First-principles data

When tetragonal Ag5Au (space group P4/mmm, No. 123) is calculated with r2SCAN, the imaginary dielectric function ε_2 (interband only) at 0.5 eV is 33, the imaginary dielectric function ε_2 (interband only) at 0.75 eV is 7.4, the imaginary dielectric function ε_2 (interband only) at 1 eV is 3.2, the imaginary dielectric function ε_2 (interband only) at 1.25 eV is 1.6, the imaginary dielectric function ε_2 (interband only) at 1.5 eV is 0.93 and the imaginary dielectric function ε_2 (interband only) at 2 eV is 0.40.
We ran r2SCAN+rVV10 on TlEuS2 (space group R-3m) and found that its imaginary dielectric function ε_2 (interband only) at 3 eV is 0.66 and its imaginary dielectric function ε_2 (interband only) at 5 eV is 13.
When Cu2Sn (space group Fd-3m) is calculated with r2SCAN, the imaginary dielectric function ε_2 (interband only) at 0.5 eV is 70, the imaginary dielectric function ε_2 (interband only) at 0.75 eV is 55, the imaginary dielectric function ε_2 (interband only) at 1 eV is 41, the imaginary dielectric function ε_2 (interband only) at 1.25 eV is 27, the imaginary dielectric function ε_2 (interband only) at 1.5 eV is 31 and the imaginary dielectric function ε_2 (interband only) at 2 eV is 28.
When tetragonal AgIn8Mg5 (space group I-4, No. 82) is calculated with r2SCAN, the imaginary dielectric function ε_2 (interband only) at 0.5 eV is 156, the imaginary dielectric function ε_2 (interband only) at 0.75 eV is 133, the imaginary dielectric function ε_2 (interband only) at 1 eV is 91, the imaginary dielectric function ε_2 (interband only) at 1.25 eV is 66, the imaginary dielectric function ε_2 (interband only) at 1.5 eV is 50 and the imaginary dielectric function ε_2 (interband only) at 2 eV is 23.
We ran r2SCAN on rhombohedral CuIn4S8Sb (space group R3m, No. 160) and found that its imaginary dielectric function ε_2 (interband only) at 0.5 eV is 0.19, its imaginary dielectric function ε_2 (interband only) at 0.75 eV is 0.55, its imaginary dielectric function ε_2 (interband only) at 1 eV is 0.39, its imaginary dielectric function ε_2 (interband only) at 1.25 eV is 0.35, its imaginary dielectric function ε_2 (interband only) at 1.5 eV is 0.59 and its imaginary dielectric function ε_2 (interband only) at 2 eV is 3.4.
When cubic Bi12Ru4Sr (space group Im-3, No. 204) is calculated with r2SCAN+rVV10, the imaginary dielectric function ε_2 (interband only) at 3 eV is 21 and the imaginary dielectric function ε_2 (interband only) at 5 eV is 7.3.
We ran r2SCAN+rVV10 on orthorhombic BaIrSb2 (space group Cmcm, No. 63) and found that its imaginary dielectric function ε_2 (interband only) at 3 eV is 8.9 and its imaginary dielectric function ε_2 (interband only) at 5 eV is 8.0.
When rhombohedral CuNi3 (space group R-3m, No. 166) is calculated with r2SCAN, the imaginary dielectric function ε_2 (interband only) at 3 eV is 9.9 and the imaginary dielectric function ε_2 (interband only) at 5 eV is 3.8.
We ran r2SCAN on hexagonal BLaNi3Pd (space group P6/mmm, No. 191) and found that its imaginary dielectric function ε_2 (interband only) at 3 eV is 14 and its imaginary dielectric function ε_2 (interband only) at 5 eV is 7.5.
We ran r2SCAN on tetragonal FeGeNb (space group P4/nmm, No. 129) and found that its imaginary dielectric function ε_2 (interband only) at 3 eV is 16 and its imaginary dielectric function ε_2 (interband only) at 5 eV is 8.5.
When orthorhombic iridium(IV) selenide (space group Pnma, No. 62) is calculated with r2SCAN, the imaginary dielectric function ε_2 (interband only) at 0.5 eV is 18, the imaginary dielectric function ε_2 (interband only) at 0.75 eV is 18, the imaginary dielectric function ε_2 (interband only) at 1 eV is 6.3, the imaginary dielectric function ε_2 (interband only) at 1.25 eV is 10, the imaginary dielectric function ε_2 (interband only) at 1.5 eV is 19 and the imaginary dielectric function ε_2 (interband only) at 2 eV is 14.
When MoNi2B4 (space group Immm) is calculated with r2SCAN, the imaginary dielectric function ε_2 (interband only) at 0.5 eV is 63, the imaginary dielectric function ε_2 (interband only) at 0.75 eV is 44, the imaginary dielectric function ε_2 (interband only) at 1 eV is 37, the imaginary dielectric function ε_2 (interband only) at 1.25 eV is 27, the imaginary dielectric function ε_2 (interband only) at 1.5 eV is 20 and the imaginary dielectric function ε_2 (interband only) at 2 eV is 16.